Simulation summary

Formula	Space group	System	Theory	Remark	Voronoi atomic spin population ρ [electrons]
diamond cubic Si	-	carbon–indium complex (C_i–In_Si), charge 0, spin 1/2, about Cs symmetry, nucleus: Si with 1 C at 1.83 Å, 3 Si at 2.33 to 2.48 Å and 1 In at 2.74 Å, 1.83 Å from the atom with the most spin	DD-PBE0 on HSE06 geometries	sensitive to the k-mesh	0.016
4H-SiC	P63mc	P on C's site next to interstitial H, 4H polytype, charge +1, spin 1/2, on the hexagonal site of C, about Cs symmetry, nucleus: C with 4 Si at 1.85 to 1.89 Å, 3.69 Å from the atom with the most spin	r2SCAN on HSE06 geometries	this charge is never the stable one	0.034